Computed values

When an O atom (bonded to 2 Si at 1.62 to 1.64 Å with an angle of 129°; 2.8 Å from the defect's centre; 4.9 Å into the amorphous SiO2 from the interface) at a Si dangling bond (backed by three O) with added OH (charge 0; 5.4 Å into the amorphous SiO2 from the interface) in a stack of nitrided SiO2 on Si(001) is calculated with HSE (remark: one small model of the interface), the intrinsic-atomic-orbital (IAO) charge of O (ground state) is -0.92 e. When the gas-phase abstraction MoH2(EtCp)2 + CH3 → MoH2(cyclo[C(CHCH3)CHCHCHCH])(EtCp) + CH4 is calculated with transition-state theory with Eckart tunneling on r2SCAN-D4//ωB97X-D3(BJ) (remark: not checked against measurements), the log10 of the rate constant in cm³ molecule⁻¹ s⁻¹ (100 °C, high-pressure limit) is -16.0, the log10 of the rate constant in cm³ molecule⁻¹ s⁻¹ (200 °C, high-pressure limit) is -15.5, the log10 of the rate constant in cm³ molecule⁻¹ s⁻¹ (300 °C, high-pressure limit) is -15.1 and the log10 of the rate constant in cm³ molecule⁻¹ s⁻¹ (400 °C, high-pressure limit) is -14.8. We ran RPBE on r2SCAN geometries on Ge at the C position (Ge_{C}) in zirconium carbide [No. 225] (remark: not checked against measurements) and found that its solution energy (against bulk Ge and diamond) is 2.72 eV. We ran r2SCAN-D4/SMD//B3LYP-D4 on Hf–O bond cleavage by H3PO4 in the hafnium silicate cluster model HfF3-OSi(OH)3 in aqueous solution (3 further explicit waters, etchant at 1 mol/L, a path on which the metal first binds the new group) (remark: this method missed its lab check; the change with temperature is unreliable; the metal has fewer neighbors than in many solids, so may react far more easily than its film; the metal may hold too few waters; ωB97M-V's barriers on metals are below measured ones; forms with a further bridge, which can be much lower, were left out) and found that its log10 of the Eyring rate per bond in s⁻¹ (80 °C, 1 mol/L of etchant) is 6.8 and its log10 of the Eyring rate per bond in s⁻¹ (160 °C, 1 mol/L of etchant) is 7.8. We ran r2SCAN+rVV10 on a C atom (bonded to 2 C and F; one of 2 alike) of intact adsorbed hexafluorobutadiene on amorphous Al2O3 bearing 7.2 fluorine atoms per square nanometer (coverage 0.90 per nm²) (remark: one small patch, and a learned potential made the glass; the surface is metastable, as it has a lower form) and found that its shortest bond length C-C is 1.34 Å, its longest bond length C-C is 1.42 Å, its bond length C-F is 1.35 Å and its height above the adsorbate-free surface's top heavy atom is 0.8 Å. When an oxygen divacancy (V_{O}–V_{O}) in zirconium silicate [No. 141] (charge -2, atom: Si with 3 O at 1.70 to 1.71 Å, 1.3 Å from the defect) is calculated with HSE06 ΔSCF on r2SCAN geometries (remark: such values missed their lab check; the frozen core may make Si's shifts 10 to 20% too large), the core-level Si 2p binding-energy shift (relative to the perfect crystal) is -2.02 eV. We ran harmonic transition-state theory on r2SCAN+rVV10//rev-vdW-DF2 on the bond scission of adsorbed Al(CH3)F2 that gives Al(CH3)F* and F* on platinum (111) (remark: the same calculation in rev-vdW-DF2 missed its lab check on barriers) and found that its log10 of the reaction probability per collision from the gas (300 °C) is 0.0. When the aqueous oxidation of the Si-Ge bond of SiH2(OH)-GeH3 (a cluster model of SiGe) by H2SO5 (3 further explicit waters, etchant at 1 mol/L, its parts already together, multistep oxidation) is calculated with LC-ωPBE-D3(BJ)/SMD//B3LYP-D4 (remark: this method missed its lab check; the change with temperature is unreliable; a lower path may exist; ωB97M-V's barriers for Ge and SiGe are far above those from measured etch rates), the log10 of the Eyring rate per bond in s⁻¹ (80 °C, 1 mol/L of preassociated etchant) is -4.8 and the log10 of the Eyring rate per bond in s⁻¹ (130 °C, 1 mol/L of preassociated etchant) is -3.7. When the reaction O-H* + Ti(OMe)4 → O-Ti(OMe)3* + MeOH (first ligand exchange) on hydroxylated TiO2 (anatase) (001), 4.7 terminal OH/nm^2 (1.28 nm² cell) is calculated with r2SCAN+rVV10 (remark: not checked against measurements), the adsorption energy before reaction (negative if bound) is -2.34 eV, the reaction energy (from the separated reactants to the separated products) is -1.13 eV, the reaction energy (from the separated reactants to the separated products, at the best site found) is -1.49 eV, the reaction energy (from the separated reactants to the adsorbed products, before desorption) is -1.56 eV and the desorption energy of the gaseous product is 0.43 eV. We ran ωB97X-D3(BJ) on gaseous W(CH3)2Cl3 and found that its dipole moment is 0.61 D. When the elementary step MoOCl4* → MoCl4* + O* on the Si termination of Mo3Si(110) at 5.2 nm⁻² I precoverage (1.35 nm² cell) is calculated with rev-vdW-DF2 (remark: the layer rearranges into a higher form than its reference, and a lower one may exist), the Mo-O distance in the transition state (breaking bond) is 2.66 Å, the magnitude of the transition state's imaginary frequency (rigid slab) is 180 cm-1, the net Bader charge on the adsorbate in the transition state is -2.38 e and the zero-point correction to the forward barrier is 0.00 eV. We ran HSE on Na at the Sb position (Na_{Sb}) in orthorhombic antimony selenide (on the 4c site with 6 Se neighbours at a mean 2.95 Å, with the pure elements as reservoirs) (remark: not checked against measurements) and found that its formation energy with Fermi level at valence band top (charge -2) is 0.19 eV. We ran r²SCAN on sulfur-doped GaSb (F-43m) with a dopant concentration of 5.5×10²⁰ atoms/cm³ (3.12% of the antimony replaced) (periodic array of neutral dopants, at the undoped r2SCAN+rVV10 lattice) (remark: rough, as the carriers share unlike valleys) and found that its mean linear lattice strain if the cell were freed is -0.136 % and its linear lattice strain per dopant density is -2.47 Å³. We ran ωB97M-V//r2SCAN+rVV10 on the ligand transfer O* + SOBr2 → O-SOBr* + Br*, which hands Br to a top Zn atom (originally bonded to 3 O) on bare (10-10) face of hexagonal wurtzite ZnO (1.34 nm² cell) (remark: not checked against measurements) and found that its reaction energy (from the separated reactants to the product, at the best site found) is -3.40 eV. When Ti at the Hf position next to N at the O position (Ti_{Hf}–N_{O}) in HZO [No. 7] (polar orthorhombic phase, Hf and Zr in alternate (001) planes, charge 0, spin 1/2, on the O site with 2 Hf and 1 Zr at a mean 2.11 Å, about C1 symmetry) is calculated with HSE (remark: this charge is never the stable one), the net spin on all the Hf atoms is 0.00 electrons, the net spin on all the N atoms is 0.85 electrons, the net spin on all the O atoms is 0.18 electrons, the net spin on all the Ti atoms is -0.02 electrons and the net spin on all the Zr atoms is -0.01 electrons. We ran HSE06 ΔSCF on r2SCAN geometries on an O vacancy next to antisite Si on the Hf sublattice (V_{O}–Si_{Hf}) in hafnon (hafnium silicate) (charge +2, atom: Si with 6 O at 1.82 to 1.89 Å and 1 Si at 2.66 Å, part of the defect) (remark: such values missed their lab check; the frozen core may make Si's shifts 10 to 20% too large) and found that its core-level Si 2p binding-energy shift (relative to the perfect crystal) is 2.80 eV.